amorphous In-Ga mixed oxide with a molar In-to-Ga ratio of 3:1, In atom (bonded to 6 O; 2.96 Å from the defect) at interstitial H (charge +1; as a hydroxyl; nearest metals Ga at 2.3 Å, In at 2.6 Å, In at 2.8 Å, In at 3.0 Å and In at 3.0 Å) / r²SCAN (remark: such values missed their lab check, which had only other elements; a learned potential made the glass) / QCC C_Q for In-115: 259 MHz / quadrupole asymmetry parameter η: 0.48
amorphous InGaZnO4, O atom (bonded to 1 In, 1 Ga and 1 Zn; 2.99 Å from the defect) at interstitial H (charge -1; as a hydroxyl; nearest metals Zn at 2.2 Å, Zn at 2.4 Å, In at 2.8 Å, Ga at 2.9 Å and Zn at 3.1 Å) / r²SCAN (remark: such values missed their lab check; a learned potential made the glass; metals trap two of the electrons, and in HSE06 such forms are almost never as stable as charge +1; includes a lasting rearrangement of the glass) / ¹⁷O quadrupole coupling constant (C_Q): 4.18 MHz / quadrupole asymmetry parameter η: 0.63
gas-phase reaction PH2(OtBu) → PH2 + OtBu / a collision-limit estimate on r2SCAN-D4//PBE0-D3(BJ) (remark: not checked against measurements) / maximum possible log10 k∞ at 200 °C, k∞ in s⁻¹: -14.2 / maximum possible log10 k∞ at 300 °C, k∞ in s⁻¹: -8.4 / maximum possible log10 k∞ at 400 °C, k∞ in s⁻¹: -4.4
4H-SiC in P63mc, Hg on Si's site, in its lowest form at each charge / r²SCAN (remark: not checked against measurements) / relaxation volume in charge state -2 with the Fermi level at the valence band maximum: 12.3 Å³ / relaxation volume (charge state -2, electron reservoir at the CBM): 11.6 Å³ / strain derivative of the defect formation energy, dE_f/dε, for biaxial tension in the (001) plane, q = -2, EF at the VBM: -246 meV/% / slope of defect formation energy vs. tensile strain, uniaxial stress along [100], charge -2, Fermi level at the valence band edge: -99 meV/%
decomposition of adsorbed SiHOC(CH3)(CHC(CH3)(O)) to adsorbed SiOC(CH3)(CHC(CH3)(O)) and adsorbed H on the Ru/Si-terminated (110) face of RuSi in the CsCl structure / r2SCAN+rVV10//rev-vdW-DF2 (remark: not checked against measurements) / reaction energy for separately adsorbed reactants and products: 0.25 eV
Rh2Si in Pnma, randomly placed Si atoms on Rh sites, 6.2 per 100 lattice sites, or 9% of the Rh sites / r2SCAN on PBEsol geometries (remark: the perfect host distorts too) / estimated relative weight of Si states in the Fermi-level PDOS: 5 % / estimated relative weight of Rh states in the Fermi-level PDOS: 96 %
gaseous CuMe2, name: dimethylcopper / ωB97X-D3(BJ) / Hirshfeld atomic charge of Cu: 0.44 e / net charge on each methyl ligand from Hirshfeld population analysis: -0.22 e / Cu Hirshfeld spin population: 0.44 / Hirshfeld spin population per CH3 ligand: 0.28
gaseous Zn(iPr)2, name: diisopropylzinc / binary-encounter-Bethe (BEB) theory on Hartree-Fock orbitals with an ωB97M-V threshold (remark: not checked against measurements) / total electron-impact ionization cross section Q_ion(10 eV): 0.383 Å² / total electron-impact ionization cross section Q_ion(12 eV): 0.962 Å² / total electron-impact ionization cross section Q_ion(15 eV): 2.67 Å² / total electron-impact ionization cross section Q_ion(20 eV): 6.92 Å² / total electron-impact ionization cross section Q_ion(30 eV): 13.1 Å² / total electron-impact ionization cross section Q_ion(50 eV): 18.2 Å²
baddeleyite-type hafnium dioxide, Si-on-Hf substitution adjacent to a F-on-O substitution, charge +1, on the O site with 3 Hf at 2.04 to 2.14 Å, atom: Si with 5 O at 1.71 to 1.84 Å, part of the defect / HSE06 ΔSCF on r2SCAN geometries (remark: such values missed their lab check; the frozen core may make Si's shifts 10 to 20% too large) / Si 2p core-level binding energy shift relative to substitutional Si on the Hf site in charge state 0: 0.45 eV
amorphous SiOCN network in which 11% of the atoms are hydrogen (simulation cell Si40O40N18C10H14), reaction Si-C + HF → Si-F + H-C of one molecule with one Si-C bond, one bond chosen as representative, 1.84 Å long, coordination 1 O + 3 C at the attacked Si and 2 H + 2 Si at the leaving C, angles to the bond at that C 105°, 109°, 114° / r2SCAN+rVV10 (remark: this method missed its lab check on reaction energies; the glass is a bond-switching model) / net reaction energy E_rxn (reference: molecule in vacuum and empty glass matrix, negative values favorable): -0.78 eV
gaseous FeCl3, name: iron trichloride / CCSD(T)//ωB97X-D3(BJ) (remark: not checked against measurements; a ground state's spin is unsure) / IP_ad: 11.23 eV
beta-trisilicon tetranitride, N vacancy adjacent to a S-on-N substitution, most stable configuration on the diffusion path / r²SCAN (remark: a rival form or path lies close; not checked against measurements) / relaxation volume in charge state +2 with the Fermi level at the valence band maximum: 10.1 Å³ / relaxation volume (charge state +2, electron reservoir at the CBM): 14.7 Å³
first intermediate in the aqueous cleavage of the Si-C bond of Si(OH)3-CH2SiH3 (a cluster model of SiC or SiCO) by acid hydrolysis with H3O⁺, 3 further explicit waters, etchant at 1 mol/L, dissociative path; at this point: with the bond whole / ωB97M-V/SMD//B3LYP-D4 / Si-C Wiberg bond order (bond to the leaving group): 0.27 / IAO net charge q(Si) of the central atom: 1.96 e / IAO atomic charge on the departing C atom: -0.99 e
aqueous cleavage of the Si-O bond of Si(OH)3-OCH3 (a cluster model of deposited SiO2) by F⁻, microsolvated by 3 extra waters, 1 mol/L etchant, associative route / LC-ωPBE-D3(BJ)/SMD//B3LYP-D4 (remark: this method missed its lab check; the change with temperature is unreliable) / log₁₀(k_TST/s⁻¹) per bond (80 °C, [etchant] = 1 M): -0.6
gas-phase ion-pair formation e⁻ + Rh(EtCp) → Rh⁺ + EtCp⁻ + e⁻ / r2SCAN-D4//ωB97X-D3(BJ) (remark: not checked against measurements; an atom's spin-orbit lowering may be too small) / thermochemical reaction threshold ΔE(0 K): 9.18 eV
near-interfacial H_i defect in an a-ZrO2/a-Al2O3 stack, on the a-Al2O3 side, 1.7 Å from interface 1, bonds: 1 O at charge +1, 1 Al at charge -1 / r²SCAN (remark: one site in one model; the same calculation in HSE06 missed its lab check) / +1/-1 CTL referenced to the VBM of amorphous ZrO2: 3.07 eV